a free-standing (100) film of 6 cation layers cut from polar orthorhombic (Pca21) Hf0.5Zr0.5O2, polar axis c, Hf and Zr in alternate planes, 1×2 cell, bare, doped with 1 Ce for Hf per 51 Å² cell, dopants in the middle layers by LDA on r²SCAN+rVV10 geometries (remark: not checked against measurements) -> solution energy per Ce, taking up fluorite CeO2 and giving off monoclinic HfO2 0.525 eV per Ce